DFT results

When rhombohedral Bi₂ScFeO₆ (space group R3) (+2% biaxial strain in the (11-20) plane) is calculated with PET-OMat-S (machine-learned potential), the volume is 13.8 Å³/atom.